Compound; Space group; Case; observed; Theory; Remark; ΔHf [eV per atom]
TiGeSi₂N₄O₂; P1; -; -; DFT-PBE; -; -1.38
Bi₂Sb₄Te₅Se₄; -; 2D sheet; -; rSCAN; doubtful: it includes the strain energy of another functional's geometry; -0.21
Zn₂ThLa₃; Fmm2; -; -; DFT-PBEsol; -; -0.13
SiGeS2Se2; P1; -; -; DFT (LDA); -; -0.43
NbTaN₂; Imm2; -; -; vdW-DF-C09; doubtful: it includes the strain energy of another functional's geometry; -1.64
RuCuAl4; I422; -; -; DFT (LDA); doubtful: it includes the strain energy of another functional's geometry; -0.34
SnSiGe₂; R3m; -; -; PET-OMat-S (machine-learned potential); -; 0.09
ZrTiO4; Pmmm; -; ZrTiO4 (Pbcn): formation enthalpy -2024.1 kJ/mol (298 K); DFT (LDA); doubtful: it includes the strain energy of another functional's geometry; -3.50
CdLi₃; Pm3̄m; -; -; DFT-PBE; -; -0.17
Mg16ScAl12; I-43m; -; -; DFT-r2SCAN; -; -0.07
CuCoTi₂; P2₁/m; -; -; DFT (LDA); -; -0.19
Bi4P4TeS5; P2/m; -; -; AM05; -; 0.10